DFT results

At the DFT (PBE) level, a neutral vacancy on the gallium sublattice (V_{Ga}) in AlGaIn₂O₆ in R3, #146 (periodic cell with 40 atoms) shows a mean outward shift of the defect site's first shell of neighbours of 0.188 Å and a largest shift of a host atom of 0.312 Å.
At the DFT (PBE) level, the (11-20) surface of CuAlTe2 in R-3m (6.0 Å film) shows a surface energy of 0.48 J/m2.
At the PBE+D3(BJ) level, an atomically thin sheet of 1T-SnSe₂ (layer count 4) shows an ionization energy of 5.85 eV.
At the HSE03 level, β-Si₃N₄ shows a calculated widest gap near the Fermi level of 5.561 eV and a calculated gap between filled and empty levels of 5.561 eV. Experimentally, Si3N4 (amorphous) has a band gap of 5.0 eV (stoichiometric).
According to DFT (PBEsol), TiZrHfN₃ in Imm2, #44 has a density of states within about 0.2 eV of the Fermi level of 0.383 states/eV per atom.
According to DFT (PBE), the (001) face of Si₂C in Fd-3m, #227 (4.0 Å thick) (remark: doubtful: it includes the strain energy of another functional's geometry) has a surface energy of 0.61 J/m2.
According to DFT (PBEsol), Pb substituting for Sn in Li2AgSn in Fm-3m (1 in 8) (remark: doubtful: it includes the strain energy of another functional's geometry) has a substitution energy of 0.28 eV.
At the DFT (r2SCAN) level, WReSe4 in Cm (remark: doubtful: it includes the strain energy of another functional's geometry) shows an energy of formation of -0.36 eV/atom.